First-principles data

According to HSE06 on r2SCAN geometries, a Ga atom (bonded to 4 O at 1.82 to 1.87 Å) in non-crystalline InGaZnO<sub>4</sub> formed by cooling at 270 kelvin per picosecond (quenched, defect-free, sample ID 3) (remark: such values missed their lab check; a learned potential made the glass) has a quadrupole coupling C_Q of ⁷¹Ga of 8.8 MHz.
According to HISS, an O interstitial (O<sub>i</sub>) in quartz (SiO<sub>2</sub>) (P3<sub>2</sub>21, no. 154) (spin-polarized, total moment 1 μB at charge state -1 and 0 μB at charge state -2, not the lowest-energy structure but a metastable one at charge state -2) (remark: such values missed their lab check) has an emission width at 0 K (electron capture at charge -1) of 0.74 eV and an emission width at 0 K (hole capture at charge -2) of 0.67 eV.